CdHgSeTe [P3m1, No. 156] by DFT-LDA (remark: without LO-TO splitting) → ω_max(Γ) 182 cm⁻¹
Ru₅Rh₂ [C2/m, No. 12] by PET-OMat-S (machine-learned potential) (remark: without LO-TO splitting) → ω_max(Γ) 209 cm⁻¹
HfTa₂Si₆ [C222, No. 21] by SevenNet-0 (machine-learned potential) (remark: without LO-TO splitting) → ω_max(Γ) 356 cm⁻¹
LuSc₂N₃ [P3̄m1, No. 164] by MACE-MPA-0 (machine-learned potential) (remark: without LO-TO splitting) → ω_max(Γ) 656 cm⁻¹